DFT results

Compound; Case; Theory; Remark; H2O coverage [H2O per nm²]
(11-20) surface of wurtzite (P63mc) GaN; Δμ_H2O = -1.0 eV relative to a free H2O molecule at 0 K, lowest-energy termination found; r2SCAN+rVV10; not checked against measurements; 10.5